DFT results

compound	case	theory	remark	molecular adsorption energy (negative if bound) [eV]
OH-terminated amorphous SiO$_{2}$ (4.1 OH nm⁻²)	acetylacetone (enol) adsorbed, A = 1.45 nm² per cell	HSE06-D3(BJ)//r2SCAN+rVV10	not checked against measurements; one patch of a glass that a learned potential made; the slab has a lower form	-1.18